Computed values

We ran HSE06 hybrid DFT on an oxygen vacancy (V_O) in the vicinity of the β-Ga2O3(-201)/amorphous SiO2 interface (1.0 Å into the β-Ga2O3 from interface 1, at a site bonded to 3 Ga + 1 Si) (remark: one site in one model; not converged with the cell's size; this method missed its lab check) and found that its ε(+2/0) above the β-Ga2O3 valence band maximum is 3.67 eV, its transition level below conduction band of β-Ga2O3 (+2/0) is 0.52 eV, its Fermi level above the amorphous SiO2 VBM at which charge states +2 and 0 have equal formation energy is 4.53 eV and its Ec − E(+2/0), amorphous SiO2 is 2.95 eV.

We ran LC-ωPBE-D3(BJ)/SMD//B3LYP-D4 on GeH3–SiH3 + H3O⁺(aq) (Ge–Si acid hydrolysis, SiGe cluster model) (3 further explicit waters, etchant at 1 mol/L, direct path with no adduct) (remark: this method missed its lab check) and found that its ΔG of the reactant complex vs. separated reactants (25 °C) is 31.6 kJ/mol, its free energy of activation for Ge–O bond formation with Ge–Si bond cleavage and 2 hydrogen transfers at 25 °C, measured from the isolated reactants is 209.6 kJ/mol and its ΔG of the product complex vs. separated reactants (25 °C) is 31.6 kJ/mol.

When O vacancy with added H near the amorphous HfO2/amorphous InGaZnO4 interface (2.0 Å into the amorphous InGaZnO4 from interface 2) is calculated with r2SCAN meta-GGA (remark: one site in one model; a nearby site is lower; a lower state of another sort isn't counted; a lower structure may be missing; the passivant doesn't stay bonded at the defect; includes a wider rearrangement of the stack; its depth differs with its charge; not checked against measurements), the binding energy Eb referenced to an isolated H atom, positive for a bound state, for the Fermi level at the valence band maximum of amorphous InGaZnO4 is 4.54 eV, the energy released on binding a free H atom, with the Fermi level at mid-gap of amorphous InGaZnO4 is 3.78 eV and the binding energy of H relative to a free H atom (positive if bound), Fermi level at the CBM of amorphous InGaZnO4 is 3.03 eV.

When the reaction Hf(OiPr)4* → Hf vacancy + Hf(OiPr)4(g) at a top Hf atom (originally bonded to 4 O and 3 Cl) on chlorinated m-HfO2(-111), Cl areal density 9.2 × 10¹⁴ cm⁻² (1.31 nm² cell) is calculated with ωB97M-V//r²SCAN+rVV10 (remark: not checked against measurements; a state may be metastable; includes the strain of a crowded layer; may include a rearrangement of the surface), the E_des of the etch product is 2.60 eV.